Simulation summary

diamond (carbon), zirconium on a lattice site, charge +1, spin 1/2, about Cs symmetry, nucleus: C with 4 C at 1.51 to 1.55 Å, 2.25 Å from the atom with the most spin, mean of 2 alike by r2SCAN on HSE06 geometries (remark: in a test radical the isotropic part was over 25% off the all-electron value) → ¹³C Fermi contact term a 9.16 MHz, dipolar part of the ¹³C hyperfine interaction, (A∥ − A_iso)/2 2.05 MHz
4H-silicon carbide, gold in an interstitial position, 4H polytype, charge +2, spin 1/2, about Cs symmetry, nucleus: C with 3 Si at 1.83 to 1.84 Å and 1 Au at 2.10 Å, with the most spin by PBEsol on HSE06 geometries → ¹³C Fermi contact term a 20.0 MHz, dipolar part of the ¹³C hyperfine interaction, (A∥ − A_iso)/2 25.8 MHz, integrated spin magnetization in the atom's Voronoi volume 0.274 electrons